First-principles data

nitrogen substituting for oxygen near the interface of amorphous Al<sub>2</sub>O<sub>3</sub> on amorphous InGaZnO<sub>4</sub>, 2.5 Å into the amorphous InGaZnO4 from interface 1
functional: r²SCAN
remark: one site in one model; shallow levels aren't counted; includes a wider rearrangement of the stack; its depth differs with its charge
stable charge state at the a-InGaZnO<sub>4</sub> VBM: 3 e
charge state of lowest formation energy at the conduction band minimum of amorphous InGaZnO<sub>4</sub>: -1 e

O vacancy with added H near the amorphous SiO<sub>2</sub>/amorphous InGaZnO<sub>4</sub> interface (model 2), 0.5 Å into the amorphous InGaZnO4 from interface 2
functional: HISS
remark: one site in one model; shallow levels aren't counted; the passivant doesn't stay bonded at the defect; includes a wider rearrangement of the stack
stable charge state at the a-InGaZnO<sub>4</sub> VBM: 3 e
charge state of lowest formation energy at the conduction band minimum of amorphous InGaZnO<sub>4</sub>: 1 e